Simulation summary

Compound  System  Functional  Remark  Result
NH2/NH-terminated a-Si3N4 (4.3 NH2 nm⁻², 4.3 NH nm⁻²)  etch step (*N)2SiF2 + HF(g) → (*N)SiF3 + *NH (HF breaking the Si-N back bond; once the site has reacted with 1 HF), fourfold-coordinated Si, initially 1.59/1.60 Å from its F neighbors and 1.72/1.73 Å from its N neighbors, 1.72 Å bond dissociates, 1.16 nm² simulation cell  rev-vdW-DF2//r2SCAN+rVV10  r2SCAN+rVV10 missed its lab check on barriers; its edge-sharing tetrahedra may be unusually reactive; one patch of a glass that a learned potential made; one site of one small amorphous model; the surface is metastable, as it has a lower form  activation energy from the adsorbed state 1.32 eV; transition-state energy relative to the separated reactants 0.56 eV; reverse barrier height 1.47 eV
a-SiO2 with 4.1 F atoms/nm²  etch step (*O)2SiF2 + CF3(g) → (*O)SiF2• + *OCF3 (CF3• breaking the Si-O back bond, from the O side), 1.45 nm² cell, site where one silicon atom initially has bonds of 1.56 and 1.58 Å to fluorine and 1.60 and 1.61 Å to oxygen and loses the 1.61 Å bond  RPBE//r2SCAN+rVV10  r2SCAN+rVV10 missed its lab check on barriers; a lower path may exist; one patch of a glass that a learned potential made; one site of one small amorphous model; semilocal DFT tends to lower or remove radicals' barriers; the surface is metastable, as it has a lower form  activation energy from the adsorbed state 2.16 eV; transition-state energy relative to the separated reactants 2.54 eV; reverse barrier height 0.25 eV; effective barrier (largest energy rise from an earlier to a later state along the pathway) 2.54 eV
(111)-oriented germanium in which every top surface atom carries one H atom  etch step (*Ge)GeHCl2 + HF(g) + H2O(g) → *GeH + GeHCl2F(g) + H2O(g) (HF breaking the last Ge-Ge back bond, with H2O as the proton's relay), cell area 1.25 nm²  RPBE//r2SCAN+rVV10  r2SCAN+rVV10 missed its lab check on barriers; a lower path may exist  activation energy from the adsorbed state 1.95 eV; transition-state energy relative to the separated reactants 1.58 eV; ΔE‡_rev (adsorbed products → TS) 1.55 eV; overall energy barrier (largest increase from any state to a subsequent one, including desorption) 1.95 eV
GaN(0001) with co-adsorbed H on surrounding sites  reaction N2H4(g) + C2H5* → N2H3* + C2H6(g) (exchange with a surface group; the molecule's H atom bonds to the surface group's C atom, and the rest of the molecule stays on the surface) at a surface Ga atom, θ_H = 0.75 ML, neighbouring Ga site occupied by H, cell area 1.05 nm²  r2SCAN+rVV10  not checked against measurements; the barrier may be largely the molecule's release from another site  activation energy from the adsorbed state 1.50 eV; transition-state energy relative to the separated reactants -0.46 eV; ΔE‡_rev (adsorbed products) 0.28 eV
clean rutile TiO2(110) surface  ligand transfer O* + Hacnac → O-H* + acnac* (acnac = 4-iminopent-2-en-2-olate), which hands acnac to a top Ti atom (originally bonded to 5 O), 1.15 nm² supercell  HSE06-D3(BJ)//r2SCAN+rVV10  not checked against measurements; sensitive to the slab's thickness  activation energy from the adsorbed state 0.65 eV; transition-state energy relative to the separated reactants -1.49 eV; activation energy of the reverse reaction 0.39 eV
unpassivated Si(100) with a p(2×2) buckled-dimer reconstruction  reaction AlCl3 → AlCl2* + Cl* (dissociative adsorption), cell area 1.18 nm²  RPBE//r2SCAN+rVV10  r2SCAN+rVV10 missed its lab check on barriers; a lower path may exist; the saddle may be that of another motion  activation energy from the adsorbed state 0.44 eV; transition-state energy relative to the separated reactants -0.94 eV; activation barrier for the reverse reaction 0.24 eV
clean AlAs(001) in its c(4×4)-β reconstruction  reaction PH2C(CH3)3(g) → PHC(CH3)3* + H* (dissociative adsorption) at the two atoms of one dimer (bare As and bare As), site on the central dimer of its block, 1.28 nm² cell  RPBE//r2SCAN+rVV10  r2SCAN+rVV10 missed its lab check on barriers  activation energy from the adsorbed state 1.90 eV; transition-state energy relative to the separated reactants 2.07 eV; effective barrier (largest climb from any state to a later one along the reaction path) 2.07 eV
Si0.5Ge0.5(100) fully covered by OH–Si–Ge–H dimers, with the adsorbates on alternating sides of the row  etch step (*Ge)2(*GeH)Si(OH) + H2O(g) → (*Ge)2Si(OH)2 + *GeH2 (H2O breaking the Si-Ge dimer bond), Si site with initial bond lengths Si-O 1.66 Å and Si-Ge 2.39, 2.39, 2.46 Å, breaking the 2.46 Å bond, 1.22 nm² cell  rev-vdW-DF2//r2SCAN+rVV10  r2SCAN+rVV10 missed its lab check on barriers; one random arrangement of the alloy  activation energy from the adsorbed state 1.24 eV; transition-state energy relative to the separated reactants 0.66 eV; reverse barrier height 1.48 eV
bare monoclinic ZrO2(001) slab  etch step CH3F(g) → CH3 (on 1 O) + F (on 2 Zr) (CH3F breaking its C-F bond), cell area 1.07 nm²  RPBE//r2SCAN+rVV10  not checked against measurements; the surface is metastable, as it has a lower form  activation energy from the adsorbed state 1.36 eV; transition-state energy relative to the separated reactants 1.28 eV; reverse barrier height 2.87 eV
TiN(111) with a complete O monolayer in place of the next N and H on 33% of the O sites  reaction O-H* + WF6 → O-WF5* + HF (first ligand exchange), 0.93 nm² supercell  r2SCAN+rVV10  this method missed its lab check on barriers  activation energy from the adsorbed state 0.63 eV; transition-state energy relative to the separated reactants -0.34 eV; ΔE‡_rev (adsorbed products) 0.33 eV; overall energy barrier including desorption (largest rise from any state to a later one) 0.79 eV
InSb (110) surface, otherwise clean  reaction Cl* + H* → HCl(g) (recombinative desorption) at two bonded surface atoms (In-Cl and Sb-H), 1.80 nm² supercell  r2SCAN+rVV10  this method missed its lab check on barriers  reaction barrier 1.11 eV; ΔE‡_rev (adsorbed products) 0.58 eV
H-terminated InN(000-1)  reaction InCH3(g) + H* → InH(CH3)* (insertion in a surface bond) at a surface N atom, H-covered to 0.75 monolayer, 1.30 nm² periodic surface cell  rev-vdW-DF2//r2SCAN+rVV10  not checked against measurements  activation energy from the adsorbed state 1.59 eV; transition-state energy relative to the separated reactants 0.35 eV; activation energy of the reverse reaction 0.90 eV